Simulation summary

Nb<sub>5</sub>Sn(100) surface [Cmmm, #65], slab thickness = 9.2 Å; GGA-PBEsol; electronic density of states near the Fermi level (within about 0.2 eV) 0.950 states/eV per atom
Sc<sub>2</sub>PdCu(110) surface [P4/mmm, #123], slab thickness = 9.2 Å; MS-B86bl; calculated E<sub>g</sub> 0.0 eV
CaTiGeO<sub>5</sub> [C2/c, #15], point defect Ga<sub>Ge</sub>, 1 in every 4 substituted; PBE0; calculated largest spacing between adjacent energy levels near the Fermi level 3.575 eV; calculated ε(lowest unoccupied) − ε(highest occupied) 0.000 eV; net spin magnetic moment per cell 1 Bohr magnetons; max. atomic spin moment m<sub>s</sub> 0.350 Bohr magnetons
ordered Ba<sub>0.5</sub>Sr<sub>0.5</sub>O(11-20) surface [P-6m2, #187], slab thickness = 5.5 Å; r²SCAN; electron affinity χ 1.1 eV
In<sub>2</sub>GaAs<sub>2</sub>Sb [Pmm2, #25], point defect Sn<sub>Ga</sub> (next to 4 As), 1 in every 4 substituted; r²SCAN; a-axis length 4.365 Å; b lattice parameter 4.381 Å; lattice constant c 18.46 Å; ⟨d<sub>NN</sub>⟩ (dopant site, 4-fold coordination) 2.697 Å; change in average atomic volume 2.829 %
Ni<sub>12</sub>AlSi<sub>3</sub> [P4/mmm, #123]; HSE; electronic density of states near the Fermi level (within about 0.4 eV) 0.537 states/eV per atom
CsCl-type LuCd; rMS-RPBEl; electronic density of states near the Fermi level (within about 0.2 eV) 0.705 states/eV per atom; average Fermi velocity 5.362 10⁵ m/s
Ir2BiAsS2 [P21]; HSE; formation enthalpy -0.5 eV per atom
Sn3GeS3Se5 [P3m1], neutral Sn-on-S antisite (site 1 of 3), 48-atom cell, from the pure elements; rVV10; energy of formation -1.2 eV
GeHfO<sub>3</sub>(11-20) surface [R3m, #160], slab thickness = 8.6 Å; HSE; calculated minimum direct band gap 4.115 eV
KCuH2 [I-42d], neutral Cu vacancy, 32-atom cell, from the pure elements; HSE (remark: doubtful: it includes the strain energy of another functional's geometry); energy of formation 2.0 eV
Ta2Mo4B3C [Amm2]; rSCAN; calculated E<sub>g</sub> 0.0 eV
Ga<sub>8</sub>N<sub>2</sub>As<sub>3</sub>PSb<sub>2</sub> [C2, #5]; GGA-PBEsol; harmonic mean of the directional hole effective masses 0.135 m_0; mixing energy relative to Ga<sub>4</sub>NAs<sub>2</sub>Sb and Ga<sub>4</sub>NP<sub>2</sub>Sb in the I-42m structure 1.040 meV per atom
Ti<sub>4</sub>VAl [Amm2, #38]; r²SCAN; formation enthalpy -0.1 eV per atom
TaW<sub>2</sub>(001) surface [C2/m, #12], slab thickness = 6.1 Å; vdW-DF-cx; calculated E<sub>g</sub> 0.0 eV
InGa<sub>6</sub>N<sub>7</sub> [R3, #146]; HSE; calculated largest spacing between adjacent energy levels near the Fermi level 2.512 eV; calculated ε(lowest unoccupied) − ε(highest occupied) 2.512 eV
anatase TiO<sub>2</sub>, point defect Ag<sub>Ti</sub>, 1 in every 10 substituted; DD-r²SCANH (remark: doubtful); calculated largest spacing between adjacent energy levels near the Fermi level 1.911 eV; vs observed: undoped TiO2 (anatase, I41/amd): band gap 3.21 eV (indirect)
Y3Cu2Ga9 [C2/m], Ge substituting for Ga (6-fold site), 1 in 18; r²SCAN (remark: doubtful: the cells may differ in a second way, such as a distortion that only some of them made, so their differences needn't come from the stated change); a-axis length 12.88 Å; b lattice parameter 9.962 Å; lattice constant c 4.136 Å; ⟨d<sub>NN</sub>⟩ (dopant site, 6-fold coordination) 2.702 Å; change in average atomic volume 0.809 %
ScCuSe<sub>2</sub>, (110) surface slab, ≈11-Å-thick layer, indices in the ordered crystal's lattice basis; HSE; calculated minimum direct band gap 2.074 eV
In<sub>5</sub>GaAs<sub>5</sub>Sb [Cm, #8], point defect As<sub>i</sub><sup>×</sup>, supercell of 36 atoms; GGA-PBEsol; calculated ε(lowest unoccupied) − ε(highest occupied) 0.000 eV
MnSbTe [P21/c], (001) surface, 5.9 Å film; WC (remark: doubtful: it includes the strain energy of another functional's geometry); specific surface energy 0.5 J m-2
Sr<sub>2</sub>Hf<sub>3</sub>S<sub>8</sub> [C2/m, #12], point defect P<sub>S</sub> (site 2 of 3), 1 in every 16 substituted; M05-2X; calculated largest spacing between adjacent energy levels near the Fermi level 3.787 eV; calculated ε(lowest unoccupied) − ε(highest occupied) 3.787 eV; net spin magnetic moment per cell 1 Bohr magnetons; max. atomic spin moment m<sub>s</sub> 0.363 Bohr magnetons
ordered AgCd<sub>0.5</sub>Zn<sub>1.5</sub>GaS<sub>4</sub> [P1, #1], point defect Cl<sub>S</sub> (site 2 of 8), 1 in every 16 substituted; GGA-PBEsol; net spin magnetic moment per cell 0.926 Bohr magnetons; max. atomic spin moment m<sub>s</sub> 0.213 Bohr magnetons
Mg<sub>2</sub>Y<sub>3</sub>Ag [P4/mmm, #123]; GGA-PBEsol; K<sub>0</sub> 51 GPa